Computed values

β-thorium disilicide by HISS => calculated bandgap 0.00 eV; vs observed: band gap = 0 eV (β, a metal, no gap)
Hf2 S3 Te1 (Pm), freestanding sheet, 1L by LDA => calculated bandgap 0.00 eV